Simulation summary

Calculations on a neutral Se vacancy (site 1 of 4) in Hg2Al3InSe8 [C2] (28-atom cell, from the pure elements) with PBEsol yield an energy of formation of 2.19 eV.
With PET-OMat-S (machine-learned potential), we obtain for neutral Cu in an interstitial position in SiGe [I-4m2, no. 119] (30-atom simulation cell, Si-rich chemical potentials) an energy of formation of 1.53 eV.